Task: estimate the DFT (PBEsol) result for Cu2CdSiSSe3 (#8).
Answer: lowest optical phonon at the zone centre (negative if imaginary) 46.42 cm⁻¹

Task: estimate the r2SCAN meta-GGA result for the O_i (q = 0) defect in Ra2CaPtO6 (#225) (40-atom cell).
Answer: density of states within about 0.4 eV of the Fermi level 0.603 states/eV per atom

Task: estimate the MS1 result for a two-dimensional structure of ordered Sn0.5Ge0.5Se0.625Te0.375 (#6) (2 layers) (remark: doubtful).
Answer: ionization energy 4.19 eV

Q: What does r2SCAN meta-GGA give for CaIrGa4 (Pmma)?
A: The density of states within about 0.4 eV of the Fermi level is 0.243 states/eV per atom.

Task: estimate the rev-vdW-DF2 result for ZrSHBr (#160).
Answer: volume 17.9 Å³/atom

Task: estimate the SOGGA result for the V_Nb (q = 0) defect in a sheet of NbSn2S6 (36-atom cell, from the pure elements) (remark: doubtful: it includes the strain energy of another functional's geometry).
Answer: formation energy 7.35 eV

Task: estimate the HSE06 hybrid DFT result for AlSb (aluminium antimonide).
Answer: calculated widest gap near the Fermi level 1.843 eV and calculated gap between filled and empty levels 1.843 eV
In the lab, AlSb (F-43m) shows a band gap of 1.6 eV (zincblende, 0 K).

Task: estimate the r2SCAN meta-GGA result for the F_O defect (next to 6 Ba) in Ba3NiO4 (#167) (1 in 16).
Answer: lattice constant a 7.824 Å, lattice constant c 16.67 Å, mean distance from the doped site to its 6 nearest neighbours 2.824 Å and change in volume per atom -0.129 %

Q: What does DFT-LDA give for the Sc_Bi (q = 0) defect in a sheet of ScBiTe3 (35-atom cell) (remark: doubtful)?
A: The electron affinity is 4.80 eV.

Task: estimate the HSE06 hybrid DFT result for Nb6Mo5Co (#12).
Answer: density of states within about 0.4 eV of the Fermi level 0.475 states/eV per atom

Q: What does r2SCAN meta-GGA give for RbBrF (#139)?
A: The shear modulus (Hill average) is 8.80 GPa, the Young's modulus (Hill average) is 23.38 GPa, the elastic constant C11 is 33.80 GPa, the elastic constant C12 is 14.51 GPa, the elastic constant C13 is 11.79 GPa and the elastic constant C33 is 66.65 GPa.

Q: What does DFT (PBEsol) give for the (101) facet of Ti6CSb2 (#225) (9.6 Å film)?
A: The mean distance to the nearest neighbour is 2.255 Å, the distance between the film's outermost nuclei is 7.561 Å and the shortest distance between two atoms is 2.031 Å.